{"compound": "4H-CSi", "system": "Ti-O pair (Ti_Si–O_C), 4H polytype, charge 0, on the C site with 4 Si at 1.88 to 1.90 Å and the Si site with 4 C at 1.88 to 1.89 Å, atom: O with 2 Si at 1.69 Å and 1 Ti at 2.10 Å, part of the defect", "method": "HSE06 ΔSCF on r2SCAN geometries", "remark": "such values missed their lab check; the ground state's spin is unsure", "O 1s core-level binding energy shift relative to substitutional O on the C site in charge state +2 [eV]": -2.21}
{"compound": "La₂Hf₂O₇ glass", "system": "reaction La-O + NH3 → La-NH2 + H-O of one molecule with one La-O bond, at one 2.55 Å bond picked as typical, with the attacked La bonded to 8 O, and the leaving O to 1 Hf and 3 La at angles of 101°, 111° and 115° to the bond, in the product", "method": "r2SCAN+rVV10", "remark": "a learned potential made the glass; other bonds change too; the attacked bond doesn't fully break", "net Bader charge of the lanthanum atom under attack [e]": 2.17, "leaving O Bader charge [e]": -1.35, "q_Bader(N of the molecule) [e]": -1.53, "QTAIM charge of the transferred H atom [e]": 0.59}
{"compound": "one Zn atom on free-standing monolayer 1H-MoSe2 with O in place of one Se of the upper face", "method": "rev-vdW-DF2 on r2SCAN+rVV10 geometries", "remark": "not checked against measurements", "penetration barrier from above, relative to the landing site [eV]": 3.92, "crossing barrier from the lower face to the upper face, with the landed adatom as initial state [eV]": 3.76}
{"compound": "pristine AlN(10-10)", "system": "recoil ejection of Al from the surface, kick 25° from the outward normal at a random open azimuth to the Al atom, which has 3 Al-N bonds to the surface and lies 0.21 Å below the highest atom, 0.93 nm² cell at 0 K, one trajectory after a recoil of 15.51 eV", "method": "r2SCAN molecular dynamics", "Al restoring force (t = 6.11 fs) [eV/Å]": 4.04, "Al restoring force (t = 11.86 fs) [eV/Å]": 4.21, "Al restoring force (t = 18.24 fs) [eV/Å]": 4.40, "Al restoring force (t = 25.38 fs) [eV/Å]": 2.43, "Al restoring force (t = 34.5 fs) [eV/Å]": 2.23, "Al restoring force (t = 43.03 fs) [eV/Å]": 2.05}
{"compound": "bare zinc-blende ZnS(110)", "system": "surface Zn atom (bonded to 3 S, and to S of the adsorbate; 0.2 Å below the adsorbate-free surface's top heavy atom) beside intact adsorbed EtSH, coverage 0.82 per nm²", "method": "HSE06 ΔSCF on r2SCAN+rVV10 geometries", "remark": "its lab check passed, but had no case like this; its calibration, in a metal, may not carry over", "BE(Zn 2p3/2) relative to E_vac of the surface prior to adsorption (single-line experimental calibration) [eV]": 1027.23}
{"compound": "Si", "system": "Ga-B pair (Ga_Si–B_Si), net spin 1 μB at charge -1 and 0 μB at charge -2", "method": "DD-r2SCAN", "remark": "the pair isn't bound at some charges", "generalized coordinate change ΔQ, charge states -1/-2 [amu^½ Å]": 1.28, "max. atomic displacement, -1/-2 [Å]": 0.11}
{"compound": "rearranged form of amorphous HfO2 with F, then modified (O replaced by 2 F: 3.3 per nm²)", "system": "recoil ejection of HfF from the surface, kick along the outward normal to the group HfF as a whole, which has 6 Hf-F bonds to the surface and whose Hf lies 1.82 Å below the highest atom, 1.19 nm² cell at 0 K", "method": "r2SCAN molecular dynamics", "remark": "not checked against measurements; a learned potential made the glass", "estimated residual outward kinetic energy of HfF₄ after escape, for a recoil energy of 16.89 eV [eV]": 5.12, "estimated residual outward kinetic energy of HfF₄ after escape, for a recoil energy of 17.57 eV [eV]": 6.04, "estimated residual outward kinetic energy of HfF₄ after escape, for a recoil energy of 19.02 eV [eV]": 7.55, "estimated residual outward kinetic energy of HfF₄ after escape, for a recoil energy of 31.7 eV [eV]": 17.76}
{"compound": "interstitial O near the interface of amorphous ZrO2 on amorphous SiO2", "system": "0.6 Å into the amorphous ZrO2 from interface 1, bonded to 2 O at charge +2, bonded to 2 Si + 1 Zr at charge -2, Fermi level at the VBM of amorphous ZrO2, against O2 molecules", "method": "DFT-HSE06", "remark": "one site in one model; includes a wider rearrangement of the stack; the defect moves or rebonds away from this site; not converged with the cell's size; an unsure charge correction; its depth differs with its charge; not checked against measurements", "ΔHf (q = -2) [eV]": 4.00}
{"compound": "monoclinic ZrO₂(-111) hydroxylated to 4.5 bridged OH groups/nm²", "system": "N atom (in C7H11NZr; bonded to 2 C and Zr, and to Zr of the surface) of the adsorbed product of the step O-H* + O-Zr(C5H5)(NMe2)2* → (O)2Zr(C5H5)(NMe2)* + HNMe2 (earlier: ZrCp(NMe2)3 binds at O-H and loses NMe2 as HNMe2), coverage 0.75 per nm²", "method": "PBEsol ΔSCF on r2SCAN+rVV10 geometries", "remark": "not checked against measurements; the product may have lower forms", "N 1s BE shift relative to the average over 3 N atoms with 2 C and one Zr neighbor in free ZrCp(NMe2)3 molecules [eV]": -0.24}
{"compound": "reaction ScCp2Cl* + Si* → ScCp2* + SiCl* on Sc/Si-terminated ScSi(010) (axes c < a < b)", "method": "harmonic transition-state theory on RPBE//rev-vdW-DF2", "remark": "a bond is so stretched that an adsorbate may be little more than its pieces; no saddle, and the path may rise further", "log10 kb (s⁻¹ per site, unit coverages) at 300 °C": 0.4}
{"compound": "a-InGaZnO (In:Ga:Zn = 1:1:4)", "system": "O atom (bonded to 1 In, 1 Ga and 2 Zn; 2.89 Å from the defect) at an O vacancy (charge 0; the missing O was bonded to 1 In, 1 Ga and 2 Zn; nearest metals Ga at 1.6 Å, Zn at 1.7 Å, In at 2.1 Å, Zn at 2.6 Å and Ga at 3.3 Å)", "method": "LAK on r2SCAN geometries", "remark": "such values missed their lab check; a learned potential made the glass", "¹⁷O quadrupolar coupling constant C_Q [MHz]": -1.88}
{"compound": "zinc-blende GaP", "space_group": "F-43m", "system": "Mg on Ga's site next to Te on P's site, charge 0", "method": "DFT-r2SCAN", "remark": "such values missed their lab check, which had only other elements; one k-point can split like atoms by about 0.3 eV", "initial-state EB(defective) − EB(pristine) for P 2p, averaged over 3 atoms 3.0 Å from the defect center [eV]": -0.65, "initial-state EB(defective) − EB(pristine) for Ga 2p, averaged over 3 atoms 3.3 Å from the defect center [eV]": 0.24, "initial-state EB(defective) − EB(pristine) for Ga 2p, averaged over 2 atoms 4.0 Å from the defect center [eV]": -0.08, "initial-state EB(defective) − EB(pristine) for Ga 2p, averaged over 3 atoms 4.8 Å from the defect center [eV]": -0.13, "initial-state EB(defective) − EB(pristine) for P 2p, averaged over 3 atoms 5.1 Å from the defect center [eV]": 0.11}
{"compound": "amorphous In-Zn-O with In:Zn = 1:5", "system": "Zn atom (bonded to 4 O; 2.76 Å from the defect) at interstitial H (charge +1; as a hydroxyl; nearest metals Zn at 2.3 Å, Zn at 2.4 Å, Zn at 2.8 Å, Zn at 2.8 Å and Zn at 2.8 Å)", "method": "HSE06 on r2SCAN geometries", "remark": "such values missed their lab check; a learned potential made the glass", "electric quadrupole interaction constant C_Q(⁶⁷Zn) [MHz]": 24.5}
{"compound": "amorphous Ga-Zn oxide (Ga:Zn = 2:1)", "system": "O atom (neighbours Ga at 1.83 Å (which has 5 O), Zn at 1.84 Å (4 O), Zn at 1.97 Å (4 O)), defect-free, quenched sample 8, rearranged to a lower form, 1 eV broadening, energy scale calibrated to ZnO's measured peak", "method": "r2SCAN with a full core hole", "remark": "not checked against measurements; a learned potential made the glass", "oxygen K-edge photoabsorption cross section at peak 1 of 3 [Mb]": 0.93, "O K-edge absorption cross section at the 2nd of 3 peaks [Mb]": 1.01, "absolute height of the 3rd of 3 oxygen K-edge absorption peaks [Mb]": 0.49}
{"compound": "the reaction CH3CH2CH2CH* → CH3CH2CH2C* + H* on Rh(100)", "method": "RPBE//rev-vdW-DF2", "remark": "not checked against measurements", "reaction energy at infinite separation of the adsorbed species [eV]": -0.71}
{"compound": "amorphous In-Ga oxide (In:Ga = 1:5)", "system": "Ga atom (bonded to 4 O; 3.86 Å from the defect) at interstitial H (charge -1; as a hydroxyl; nearest metals Ga at 2.2 Å, Ga at 2.3 Å, In at 2.7 Å, Ga at 3.3 Å and Ga at 3.6 Å)", "method": "DFT-r2SCAN", "remark": "such values missed their lab check; a learned potential made the glass; the structure isn't a minimum in HSE06; it may ionize in a larger cell; metals trap two of the electrons, and in HSE06 such forms are almost never as stable as charge +1", "C_Q(⁷¹Ga) [MHz]": 14.2, "EFG tensor asymmetry": 0.40}
{"compound": "amorphous Si₂N₂O surface with 1.7 NH₂/nm², 3.4 OH/nm² and 3.4 NH/nm²", "system": "etch step (*NH)2(*O)Si(OH) + HF(g) + HF(g) → (*NH)2SiF(OH) + *OH + HF(g) (HF breaking the Si-O back bond, with a second HF as the proton's relay), at the Si that starts bonded to O at 1.62, O at 1.66, N at 1.70 and N at 1.73 Å, whose 1.66 Å bond breaks, 1.18 nm² cell", "method": "HSE06-D3(BJ)//r2SCAN+rVV10", "remark": "not checked against measurements; one patch of a glass that a learned potential made; one site of one small amorphous model; the surface is metastable, as it has a lower form", "total binding energy of the two coadsorbed reactants relative to the free molecules and surface (negative if bound) [eV]": -1.61, "energy of the separated products relative to the separated reactants for the best site found [eV]": -0.77}
{"compound": "the reaction Al(CH3CH(CH2)CH3)(Cp)* → Al(Cp)* + CH3CH(CH2)CH3* on Al-terminated Ni2Al3(10-11)", "method": "harmonic transition-state theory on optB88-vdW//rev-vdW-DF2", "remark": "the same calculation in rev-vdW-DF2 missed its lab check on barriers", "log10 kf(200 °C) in s⁻¹": 7.5, "log10 kf(300 °C) in s⁻¹": 8.5, "log10 kf(400 °C) in s⁻¹": 9.2, "log10 kb (s⁻¹ per site, unit coverages) at 300 °C": 3.9}
{"compound": "reaction Al(N(CH3)2)(acac)* → Al(acac)* + N(CH3)2* on Al-terminated NiAl(100)", "system": "acac: acetylacetonate", "method": "rev-vdW-DF2", "remark": "this method puts whole depositions too far uphill", "reaction energy at infinite separation of the adsorbed species [eV]": 0.22}
{"compound": "Li-doped CdTe (F-43m, 2.3×10²⁰ cm⁻³, 1.56% of Cd sites substituted)", "system": "periodic array of neutral dopants, at the undoped r2SCAN+rVV10 lattice, no spin-orbit coupling", "method": "TASK on r2SCAN geometries", "remark": "not checked against measurements", "Fermi energy measured down from the top of the valence band in the dopant-free host with as many holes and a uniform neutralizing background [eV]": 0.081}
{"compound": "P monomer on Mo(211)", "method": "transition-state theory on r2SCAN+rVV10", "remark": "this method missed its lab check on barriers; the slab's magnetism may be an artefact", "rate constant k_hop(25 °C) per path, easiest direction [s⁻¹]": 120, "rate constant k_hop(100 °C) per path, easiest direction [s⁻¹]": 16000, "rate constant k_hop(250 °C) per path, easiest direction [s⁻¹]": 4.3e+06, "rate constant k_hop(400 °C) per path, easiest direction [s⁻¹]": 9.4e+07}
{"compound": "hydroxylated α-cristobalite SiO₂(101) (single silanols, 4.9 OH/nm²)", "system": "reaction Zn-O-H* + Zr(NMe2)4 → Zn-O-Zr(NMe2)3* + HNMe2 (next cycle's ligand exchange; following O-H* + ZnMe2 → O-ZnMe* + CH4 and then O-ZnMe* + H2O → O-Zn(OH)* + CH4; the grafted Zn is bonded to one O and one OH of the surface), 1.63 nm² cell", "method": "rev-vdW-DF2//r2SCAN+rVV10", "remark": "r2SCAN+rVV10 missed its lab check on barriers; a barrierless path may exist", "barrier height ΔE‡ referenced to the adsorbed reactant state [eV]": 0.23, "ETS relative to the separated reactants [eV]": -1.46, "reverse barrier height measured from the adsorbed product state [eV]": 1.18, "maximum rise in energy from any state to a later one on the full reaction and desorption profile [eV]": 1.21}
{"compound": "Ru", "space_group": "P63/mmc", "system": "free-standing 1.17 nm thick (10-10) film, 10 atomic layers, both faces Ru-terminated and cut 0.78 Å above the next layer, with 8.7 H atoms/nm² adsorbed in an ordered layer on the top face", "method": "DFT-r2SCAN", "remark": "this method missed its lab check on elements' work functions; magnetic here, unlike the bulk, perhaps spuriously", "electron work function W, mean of the top and bottom sides [eV]": 4.98}
{"compound": "In2O3 (Ia-3) with I on 4.17% of the O sites (1.9×10²¹ cm⁻³)", "system": "periodic array of neutral dopants, at the undoped r2SCAN lattice, no spin-orbit coupling", "method": "DFT-r2SCAN", "remark": "not checked against measurements", "height of the Fermi level above the conduction band bottom [eV]": 1.662}
{"compound": "clean β-Ga₂O₃(010)", "system": "ordered monolayer of the alcohol C8H18O (R-OH → RO* + H*, R = octyl, H* on a surface anion), 2.91 molecules per nm², 2 per cell", "method": "rev-vdW-DF2", "remark": "includes a rearrangement of the surface", "number of gauche defects in the tails [per cell]": 0, "average number of bonds anchoring the adsorbate to the surface [per molecule]": 1, "average O–Ga bond length (molecule–surface) [Å]": 1.81}
{"compound": "α-Al2O3", "space_group": "R-3c", "system": "C on O's site next to Ca on Al's site, charge -1, spin 1, about C1 symmetry, nucleus: Al with 5 O at 1.87 to 2.03 Å and 1 C at 1.91 Å, 1.91 Å from the atom with the most spin", "method": "DFT-HSE06", "aluminum-27 nuclear quadrupole coupling eQV_zz/h [MHz]": -13.4, "asymmetry parameter of the electric-field-gradient (EFG) tensor": 0.31, "Voronoi spin population of the atom [electrons]": 0.009, "spin-up minus spin-down s occupation in the atom's PAW sphere [electrons]": -0.007, "Np↑ − Np↓ in the atom's PAW sphere [electrons]": -0.006, "integrated d spin density inside the atomic PAW sphere [electrons]": 0.006}
{"compound": "zircon-type HfO₄Si", "system": "Y-F pair (Y_Hf–F_O), charge -1, spin 1/2, about Cs symmetry, nucleus: Si with 3 O at 1.63 to 1.64 Å and 1 F at 1.95 Å, with the most spin", "method": "DFT-HSE06", "remark": "this charge is never the stable one; the isotropic part lacks core polarization", "²⁹Si A-tensor principal component of least magnitude [MHz]": -587, "median-magnitude eigenvalue of A(²⁹Si) [MHz]": -589, "largest-magnitude principal value of the ²⁹Si hyperfine tensor [MHz]": -707}
{"compound": "Si-site B complexed with H in the vicinity of the Si(001)–Si₃N₄ interface", "system": "0.7 Å into the Si from interface 1", "method": "TASK", "remark": "one site in one model; one charge is only metastable; includes a wider rearrangement of the stack; the same calculation in HSE06 missed its lab check", "(+2/+1) charge transition level above the Si VBM [eV]": -0.17, "(+2/0) charge transition level above the Si VBM [eV]": -0.57, "(+1/0) charge transition level above the Si VBM [eV]": -0.97, "(0/-1) charge transition level above the Si VBM [eV]": 1.43, "(0/-2) charge transition level above the Si VBM [eV]": 1.21}
{"compound": "protolytic elimination of HF from RuOF₄ + HCOOH to form RuO(HCOO)F₃ in the gas phase", "method": "ωB97X-D3(BJ) (ωB97X-V for some structures)", "activation entropy ΔS‡ at 298 K and 1 bar for the singlet pathway from isolated reactants [J/(mol K)]": -165.6, "zero-point vibrational energy contribution to the enthalpy of activation from separated reactants along the singlet path [kJ mol⁻¹]": 1.2}
{"compound": "CH₃CH(CH₃)OH* dissociation to CH₃CH(CH₃)O* + H* on CH₂CHCH₂/Ir(111) with 2.9 CH₂CHCH₂ species/nm²", "system": "1.03 nm² cell", "method": "r2SCAN+rVV10//rev-vdW-DF2", "remark": "the same calculation in rev-vdW-DF2 missed its lab check on clean surfaces' barriers", "change in apparent activation energy relative to the clean surface, both measured from the gas phase [eV]": 0.17}
{"compound": "t-ZrO₂ (101) slab in vacuum (P42/nmc, 6 cation layers)", "system": "indexed on a 3.6 × 3.6 × 5.2 Å cell, with 2 H2O taken up on each face, doped with 1 Al for Zr and 1 interstitial H per 45 Å² cell, dopants in the outermost cation layer", "method": "r2SCAN+rVV10", "remark": "not checked against measurements", "ΔE_sol(Al) (corundum + H₂O in, monoclinic ZrO₂ out) [eV per Al]": -0.390}
{"compound": "(0001)-oriented wurtzite Zn₀.₆₇Mg₀.₃₃O between short-circuited zirconium-terminated ZrN(111) electrodes", "system": "8 cation planes thick, ordered alloy with zigzag chains of the rarer cation, rock-salt ZrN strained to fit the film, single domain", "method": "PBEsol on r2SCAN+rVV10 geometries", "remark": "not checked against measurements; an interface reacted; carriers spilled into the film in r2SCAN+rVV10, so barriers and fields reflect a pinned band edge, not the interface", "out-of-plane E-field in the film (negative if depolarizing) [MV/cm]": -3.4}